Computed values

formula & symmetry & system & theory & remark & result \\
\hline
HfSi$_{2}$ (hafnium disilicide) & Cmcm & suspended (110)-oriented film, 0.83 nm in thickness,, 14-layer slab, Si-terminated on both sides, outermost Si–Si interlayer spacing 0.38 Å before relaxation & RPBE on rescaled r2SCAN geometries & this method missed its lab check on elements' work functions & electron work function 4.92 eV \\
Au(111) + 10.3 F/nm² (adsorbed on the bare surface) & - & A = 0.87 nm² per surface cell & rev-vdW-DF2//r2SCAN+rVV10 & a rebuilt layer, which a real surface needn't reach; r2SCAN+rVV10 missed its lab check on level shifts & E$_{vac}$ − E$_{F}$ 6.85 eV; work function change relative to the unmodified surface 1.41 eV \\
a rearranged form of bare C54-TiSi2(001), after adsorbing 11.5 S per nm² & - & 1.57 nm² cell & r2SCAN+rVV10 & a rebuilt layer, which a real surface needn't reach & E$_{vac}$ − E$_{F}$ 5.00 eV; work function change relative to the unmodified surface 0.50 eV \\
NH$_{3}$ overlayer on Rh(100) & - & lateral cell area: 1.16 nm² & rev-vdW-DF2 & at best metastable in rev-vdW-DF2; a forced packing, past saturation & Φ at 8.6 adsorbates per nm² 2.32 eV; average Bader charge per adsorbate at a coverage of 8.6 nm⁻² -0.02 e \\
ZrN & Fm-3m & free-standing 3.04 nm thick (111) film, 23 atomic layers, both faces Zr-terminated & PBEsol on rescaled r2SCAN geometries & this method missed its lab check on elements' work functions & electron work function 4.47 eV \\
Al3 Cu2 & P$\bar{3}$m1 & free-standing wire, 0.74 nm across and running along [2$\bar{1}$$\bar{1}$0],, wire stoichiometry Al$_{7}$Cu$_{5}$, 12 atoms in the 1D unit cell & RPBE on rescaled r2SCAN geometries & this method missed its lab check on elements' work functions; partly reconstructed from the ideal cut; may not be converged in k-points & electron work function 4.13 eV \\
Pd(100) + 3.3 Cl/nm² (adsorbed on the bare surface) & - & A = 1.21 nm² per surface cell & r2SCAN+rVV10 & its electronic state is in doubt; r2SCAN+rVV10's magnetism here may be an artefact; this method missed its lab check on level shifts & E$_{vac}$ − E$_{F}$ 5.33 eV; work function change relative to the unmodified surface 0.19 eV \\
Al3 Pd2 & P$\bar{3}$m1 & free-standing wire, 0.64 nm across and running along [10$\bar{1}$0],, wire stoichiometry Al$_{9}$Pd$_{6}$, 15 atoms in the 1D unit cell & r²SCAN & this method missed its lab check on elements' work functions; partly reconstructed from the ideal cut & electron work function 4.30 eV \\
Ru2 Si1 & Pnma & free-standing wire, 0.61 nm across and running along [100],, wire stoichiometry Ru$_{8}$Si$_{4}$, 12 atoms in the 1D unit cell & r²SCAN & this method missed its lab check on elements' work functions; magnetic here, unlike the bulk, perhaps spuriously; counted from a Fermi level inside its gap & electron work function 4.55 eV \\
Al3Sc & Pm-3m & free-standing 1.3 nm thick (110) film, 9 atomic layers, both faces Al-terminated, with 4.2 N atoms/nm² adsorbed in an ordered layer on the top face & r²SCAN & this method missed its lab check on elements' work functions & WF (avg. of top and bottom faces) 4.20 eV \\
Al3 Ni2 & P$\bar{3}$m1 & suspended (11$\bar{2}$0)-oriented film, 0.8 nm in thickness,, thickness of 4 atomic planes & PBEsol on rescaled r2SCAN geometries & this method missed its lab check on elements' work functions & electron work function 4.73 eV \\
AuAl2 & Fm-3m & free-standing 3.12 nm thick (111) film, 27 atomic layers, both faces Al-terminated and cut 0.87 Å above the next Au layer & PBEsol on rescaled r2SCAN geometries & this method missed its lab check on elements' work functions & electron work function 4.42 eV \\